2D GeSe (monolayer, SnS prototype), at -1% biaxial strain, uniform polarization reversal at fixed lattice, s is the path length over all atoms by r2SCAN+rVV10 (remark: not checked against measurements) -> polar displacement of the metals along the armchair axis at s = 0.17 Å 0.49 Å, polar displacement of the metals along the armchair axis at s = 0.36 Å 0.34 Å, polar displacement of the metals along the armchair axis at s = 0.57 Å 0.19 Å, polar displacement of the metals along the armchair axis at s = 0.85 Å 0.02 Å, polar displacement of the metals along the armchair axis at s = 1.05 Å 0.00 Å